According to DFT (PBEsol), α-GeTe (biaxial ε∥ = +1%, (11-20) plane) has a lowest optical phonon at the zone centre (negative if imaginary) of 77.22 cm⁻¹.
At the DFT (PBEsol) level, C [Fd-3m, No. 227] (+1.6% biaxial strain parallel to (001), zero out-of-plane strain) shows a theoretical smallest direct gap of 5.211 eV. In the lab, unstrained C (diamond, Fd-3m) shows a smallest direct gap of 7.4 eV (298 K).